Computed values

- BaAs2H8 (C2/m, No. 12): HSE06+D3 (remark: doubtful: it relaxed to a cell whose proportions differ from the given one's by over 8%) computed band-gap energy 2.8 eV
- Lu2ScAlO6 (C2/m): rev-vdW-DF2 computed band-gap energy 3.9 eV